First-principles data

crystal  symmetry  system  measured  method  remark  result
ScAlN$_2$  C2/m  -  -  DFT (r2SCAN)  -  energy of formation -1.70 eV/atom
TaNbO$_2$I$_6$  Cm  -  -  r²SCAN+D3(BJ)  -  mean distance from Nb to its 2 nearest neighbours 1.935 Å; mean distance from Ta to its 2 nearest neighbours 1.935 Å
Sc6InN7  R-3  -  -  PET-OMat-S (machine-learned potential)  without LO-TO splitting  top optical phonon 568 cm-1
Mg$_2$CdZnTeSe$_3$  Pmm2  -  -  DFT (r2SCAN)  -  mean electronic relative permittivity 5.484; long-wavelength refractive index (mean over directions) 2.342
VGeO$_4$  I$\bar{4}$  -3% axial strain in the [001] direction  -  hybrid DFT (HSE06)  -  lowest optical phonon at the zone centre (negative if imaginary) 130.3 cm⁻¹
AgAl$_3$  Pmmm  in the unit cell of NiAl$_3$  -  DFT (LDA)  -  density of states within about 0.2 eV of the Fermi level 0.328 states/eV per atom; mean Fermi velocity 10.25 10⁵ m/s
AgCr$_2$BiF$_8$  I422  -  -  DFT (PBEsol)  -  energy of formation -2.02 eV/atom
WRhCu$_2$  P4/mmm  -  -  DFT (r2SCAN)  -  volume 13.3 Å³/atom
CdZn4Se4Te  Imm2  -  -  DFT (PBEsol)  -  energy of formation -0.58 eV/atom
CaAg$_3$Ga  I4mm  in the unit cell of SrAg$_3$Ga  -  DFT (r2SCAN)  -  calculated band gap 0.00 eV
AcOH  R$\bar{3}$m  -  -  r²SCAN+D3(BJ)  -  energy of formation -2.39 eV/atom
KMoCl$_6$  R$\bar{3}$  -  -  DFT (LDA)  -  net moment 0.13 μB/atom
ZrNbSb  I4/mmm  +2% biaxial strain in the (100) plane, other dimensions held  -  hybrid DFT (HSE06)  -  calculated band gap 0.00 eV
chalcopyrite ZnSiN$_2$  -  +3% equibiaxial strain in (110), other strain components zero  -  hybrid DFT (HSE06)  -  lowest optical phonon at the zone centre (negative if imaginary) 171.3 cm⁻¹
BaTiO$_3$  R$\bar{3}$  -  BaTiO3 (P4mm): static permittivity 1700 (ceramic, 298 K)  DFT (PBEsol)  -  static permittivity 17.5
LiAuSb2  C2/m  -  -  DFT (r2SCAN)  -  density of states within about 0.2 eV of the Fermi level 0.377 states/eV per atom; mean Fermi velocity 7.300 10⁵ m/s
CsKH2S2  Pm  +2% biaxial strain in the (100) plane  -  PET-OMat-S (machine-learned potential)  -  volume 29.6 Å³/atom
NaGaAs  C2/m  [001], [010] shear strain component = +2.25%  -  DFT (r2SCAN)  -  calculated band gap 0.45 eV
Mg$_5$S$_3$SeTe  R3m  -  -  MACE-MPA-0 (machine-learned potential)  -  energy of formation -1.25 eV/atom
BeCdSn$_2$Bi$_4$  I$\bar{4}$  -  -  PBEsol+D3(BJ)  -  density of states within about 0.2 eV of the Fermi level 0.121 states/eV per atom
AgInC$_4$P$_2$N$_2$  Cmm2  -  -  AM05  -  mean electron mass 1.47 m_e
LaCo2NiC  P4/mmm  -  -  DFT (PBEsol)  -  volume 12.4 Å³/atom
LuNbSi  P4/nmm  -  -  PBEsol+SOC  -  density of states within about 0.2 eV of the Fermi level 0.935 states/eV per atom
NbV$_3$Au$_4$Al$_4$  C2/m  -  -  MACE-MPA-0 (machine-learned potential)  not the ground state  transverse speed of sound in a polycrystal 2.142 km/s; elastic Debye temperature 286.4 K
CaAg$_3$Ge  P4mm  -  -  PET-OMat-S (machine-learned potential)  -  bulk modulus 58 GPa
YInF₄  No. 15  same cell size and shape as ScInF₄  -  DFT (r2SCAN)  -  mean distance to the nearest neighbour 2.200 Å; mean distance from the Y site to its 6 nearest neighbours 2.159 Å
RhAsSe  P2$_1$3  -  RhAsSe (pyrite-type derivative): density 8.16 g/cm³ (298 K, X-ray density)  DFT (r2SCAN)  -  density 8.021 g/cm³; mean distance to the nearest neighbour 2.443 Å; lattice constant a 5.969 Å; mean distance from the Se site to its 4 nearest neighbours 2.497 Å
Al6WO12  R-3  at 6 GPa  -  DFT (r2SCAN)  -  lattice constant a 8.536 Å; lattice constant c 7.981 Å; density 5.319 g/cm³; mean distance to the nearest neighbour 1.853 Å; shortest distance from O to its first shell of neighbours 1.829 Å; longest distance from O to its first shell of neighbours 2.001 Å
Cu$_3$GaS$_4$  I$\bar{4}$2m  -  -  MACE-MPA-0 (machine-learned potential)  -  elastic constant C44 39.34 GPa; Poisson's ratio (Hill average) 0.340; longitudinal speed of sound in a polycrystal 4.976 km/s; transverse speed of sound in a polycrystal 2.452 km/s; elastic Debye temperature 309.5 K
MgTe  R$\bar{3}$m  -2% axial strain in the [11$\bar{2}$0] direction  -  vdW-DF  -  lowest optical phonon at the zone centre (negative if imaginary) 60.80 cm⁻¹
TiMoP  Pmmn  -  -  hybrid DFT (HSE06)  -  calculated band gap 0.00 eV
BaTiAs2  P63/mmc  +3.6% biaxial strain in the (0001) plane  -  SevenNet-0 (machine-learned potential)  without LO-TO splitting  top optical phonon 212 cm-1